Simulation summary

trigonal ordered Ge0.9375Si0.0625 [P3m1]
functional: SCAN
volume: 23 Å³/atom

α-LiIO3, (0001)-plane biaxial strain: +2%
functional: HSE06@PBE
computed band gap Eg: 5.2 eV
observed: unstrained LiIO3 (P63): optical gap 4.0 eV (single crystal, approximate one-photon absorption edge)

monoclinic Pd2IrPtGe4 [Pm]
functional: MACE-MPA-0 (machine-learned potential)
lowest zone-centre optic mode frequency (negative when imaginary): 64.90 cm^-1

InB3N3Sb [Pmm2]
functional: PBE+D3(BJ)
cell parameter a: 2.641 angstrom
unit-cell parameter b: 6.786 angstrom
cell parameter along the c axis: 8.698 angstrom
ρ_calc: 3.313 g/cm^3
nearest-neighbor distance averaged over all atoms: 1.599 angstrom
minimum first-shell coordination distance d_min of In: 2.250 angstrom